First-principles data

1. orthorhombic NiMg2O4 in Imma, orthorhombic, point defect Au_Ni, 1 in 8: WC M_tot per cell 0.939 Bohr magnetons, largest on-site spin moment 0.309 Bohr magnetons